First-principles data

crystal	space group	case	theory	result
HfAs	R3m, No. 160	spin-orbit: if heavy	the Boltzmann equation for a metal (on r2SCAN's electron-phonon coupling, with PBEsol's spin-orbit correction)	resistivity due to phonon scattering at 300 K, calculated with the r2SCAN functional and any correction for spin-orbit interaction 53.90 μΩ cm; minimum over directions of the phonon-limited resistivity ρ at 300 K (r2SCAN, with SOC correction if any) 48.94 μΩ cm; ratio of worst-direction to best-direction resistivity in r2SCAN, after any SOC correction 1.38; electron λ_mfp (300 K, r2SCAN, any SOC correction applied) 14.7 nm; Drude relaxation time at 300 K 37.6 fs; line resistivity at 8 nm linewidth and 300 K (square cross-section, r2SCAN with any spin-orbit coupling correction) 125.1 μΩ cm
ScGeSi	Cmcm, No. 63	spin-orbit: if heavy	phonons alone in r2SCAN, at 300 K	resistivity due to phonon scattering at 300 K, calculated with the r2SCAN functional and any correction for spin-orbit interaction 21.73 μΩ cm; electron λ_mfp (300 K, r2SCAN, any SOC correction applied) 6.1 nm
Sc2BeSi3	P6/mmm	spin-orbit: if heavy	phonons alone in r2SCAN, at 300 K	resistivity due to phonon scattering at 300 K, calculated with the r2SCAN functional and any correction for spin-orbit interaction 20.74 μΩ cm; electron λ_mfp (300 K, r2SCAN, any SOC correction applied) 16.5 nm
Mo2Ta	P-3m1, No. 164	spin-orbit: if heavy	the Boltzmann equation for a metal (on r2SCAN's electron-phonon coupling, with PBEsol's spin-orbit correction)	resistivity due to phonon scattering at 300 K, calculated with the r2SCAN functional and any correction for spin-orbit interaction 5.16 μΩ cm; minimum over directions of the phonon-limited resistivity ρ at 300 K (r2SCAN, with SOC correction if any) 4.70 μΩ cm; ratio of worst-direction to best-direction resistivity in r2SCAN, after any SOC correction 1.15; electron λ_mfp (300 K, r2SCAN, any SOC correction applied) 17.3 nm; electron transport relaxation time τtr at 300 K (Drude model, r2SCAN, incl. any SOC correction) 18.4 fs; 300 K nanowire resistivity for a square cross section 8 nm on a side 11.7 μΩ cm
Y3InN2	P63/mmc	spin-orbit: if heavy	phonons alone in r2SCAN, at 300 K	resistivity due to phonon scattering at 300 K, calculated with the r2SCAN functional and any correction for spin-orbit interaction 33.24 μΩ cm; electron λ_mfp (300 K, r2SCAN, any SOC correction applied) 6.6 nm
TiWSi4	P4/mmm	spin-orbit: if heavy	the Boltzmann equation for a metal (on r2SCAN's electron-phonon coupling, with PBEsol's spin-orbit correction)	resistivity due to phonon scattering at 300 K, calculated with the r2SCAN functional and any correction for spin-orbit interaction 18.06 μΩ cm; minimum over directions of the phonon-limited resistivity ρ at 300 K (r2SCAN, with SOC correction if any) 16.15 μΩ cm; ratio of worst-direction to best-direction resistivity in r2SCAN, after any SOC correction 1.46; electron λ_mfp (300 K, r2SCAN, any SOC correction applied) 10.1 nm; electron transport relaxation time τtr at 300 K (Drude model, r2SCAN, incl. any SOC correction) 12.9 fs; line resistivity at 8 nm linewidth and 300 K (square cross-section, r2SCAN with any spin-orbit coupling correction) 31.2 μΩ cm
Hf2ZnSi2As2	P-4m2	spin-orbit: if heavy	the Boltzmann equation for a metal (on r2SCAN's electron-phonon coupling, with PBEsol's spin-orbit correction)	resistivity due to phonon scattering at 300 K, calculated with the r2SCAN functional and any correction for spin-orbit interaction 20.56 μΩ cm; minimum over directions of the phonon-limited resistivity ρ at 300 K (r2SCAN, with SOC correction if any) 14.87 μΩ cm; ratio of worst-direction to best-direction resistivity in r2SCAN, after any SOC correction 5.91; electron λ_mfp (300 K, r2SCAN, any SOC correction applied) 15.7 nm; electron transport relaxation time τtr at 300 K (Drude model, r2SCAN, incl. any SOC correction) 20.4 fs; line resistivity at 8 nm linewidth and 300 K (square cross-section, r2SCAN with any spin-orbit coupling correction) 45.0 μΩ cm
Hf2SnB	P63/mmc	spin-orbit: if heavy	the Boltzmann equation for a metal (on r2SCAN's electron-phonon coupling, with PBEsol's spin-orbit correction)	resistivity due to phonon scattering at 300 K, calculated with the r2SCAN functional and any correction for spin-orbit interaction 15.52 μΩ cm; minimum over directions of the phonon-limited resistivity ρ at 300 K (r2SCAN, with SOC correction if any) 11.42 μΩ cm; ratio of worst-direction to best-direction resistivity in r2SCAN, after any SOC correction 4.83; electron λ_mfp (300 K, r2SCAN, any SOC correction applied) 13.7 nm; Drude relaxation time at 300 K 17.9 fs; line resistivity at 8 nm linewidth and 300 K (square cross-section, r2SCAN with any spin-orbit coupling correction) 23.8 μΩ cm